{"compound": "monteponite (cadmium(II) oxide)", "system": "neutral Cd monovacancy, in the cadmium-rich limit, using a cell of 32 atoms", "method": "PBEsol", "defect formation energy [eV]": 3.85}
{"compound": "cubic Ga1 O6 Sr2 V1", "space_group": "Fm-3m", "system": "neutral Ga-on-vanadium antisite, 40-atom host supercell, chemical potentials taken from the elemental phases", "method": "PBE", "defect formation energy [eV]": 5.46}
{"compound": "TiSn2Se6", "space_group": "R-3", "system": "neutral Li interstitial, 36-atom cell, from the pure elements", "method": "PBE+D3(BJ)", "defect formation energy [eV]": -2.28}
{"compound": "trigonal Al1 Ga1 N2", "space_group": "P3m1", "system": "neutral N monovacancy (next to 1 Al and 3 Ga), 32-atom host supercell, chemical potentials taken from the elemental phases", "method": "PBEsol", "defect formation energy [eV]": 3.98}
{"compound": "rhombohedral Sb2 Se1 Te2", "space_group": "R3m", "system": "neutral Te interstitial, 35-atom host supercell, chemical potentials taken from the elemental phases", "method": "PET-OMat-S+D3(BJ) (machine-learned potential)", "defect formation energy [eV]": 1.94}
{"compound": "LiAl", "space_group": "I41/amd", "system": "neutral Al vacancy, under -0.75% of biaxial strain in the (001) plane, 32-atom cell, Al-rich", "method": "AM05", "defect formation energy [eV]": 0.93}
{"compound": "monoclinic C1 Si4", "space_group": "C2/m", "system": "neutral C-on-Si antisite (site 2 of 4), in the silicon-rich limit, using a cell of 30 atoms", "method": "MACE-MPA-0 (machine-learned potential)", "defect formation energy [eV]": -1.02}
{"compound": "rhombohedral Ge1 N8 Si5", "space_group": "R-3m", "system": "neutral Si monovacancy (6-fold site), 28-atom host supercell, chemical potentials taken from the elemental phases", "method": "PBE", "remark": "doubtful: it includes the strain energy of another functional's geometry", "defect formation energy [eV]": 8.80}
{"compound": "D023 ZrAl3", "space_group": "I4/mmm", "system": "neutral C interstitial, 40-atom cell, Al-rich", "method": "r²SCAN+D3(BJ)-ATM", "defect formation energy [eV]": 1.43}
{"compound": "hexagonal Ge1 Si1", "space_group": "P6_3mc", "system": "neutral Ge monovacancy (site 1 of 2), in the germanium-rich limit, using a cell of 32 atoms", "method": "MACE-MPA-0 (machine-learned potential)", "defect formation energy [eV]": 2.19}
{"compound": "monoclinic Ge1 Si9", "space_group": "Cm", "system": "neutral interstitial Li, in the silicon-rich limit, using a cell of 30 atoms", "method": "SCAN", "remark": "doubtful: it includes the strain energy of another functional's geometry", "defect formation energy [eV]": 0.38}
{"compound": "tetragonal Ir1 Zr2", "space_group": "I4/mcm", "system": "neutral Zr-on-Ir antisite, in the zirconium-rich limit, using a cell of 24 atoms", "method": "LDA", "remark": "doubtful: it includes the strain energy of another functional's geometry", "defect formation energy [eV]": 0.75}
{"compound": "tetragonal S4 Si1 Sn1", "space_group": "P-4m2", "system": "neutral S monovacancy (next to 2 Sn), 24-atom host supercell, chemical potentials taken from the elemental phases", "method": "rVV10", "defect formation energy [eV]": 0.88}
{"compound": "hexagonal Cu4 Ge2 Hf3", "space_group": "P-62m", "system": "neutral interstitial C, 27-atom host supercell, chemical potentials taken from the elemental phases", "method": "optB88-vdW", "remark": "doubtful: it includes the strain energy of another functional's geometry", "defect formation energy [eV]": 0.85}
{"compound": "orthorhombic S3 Sn2 Te1", "space_group": "Ima2", "system": "neutral S monovacancy (site 1 of 2), 24-atom host supercell, chemical potentials taken from the elemental phases", "method": "PBE", "defect formation energy [eV]": 0.92}
{"compound": "rhombohedral Cd1 Se1 Te1 Zn1", "space_group": "R3m", "system": "neutral Te-on-Se antisite, 28-atom host supercell, chemical potentials taken from the elemental phases", "method": "SevenNet-l3i5 (machine-learned potential)", "defect formation energy [eV]": 0.46}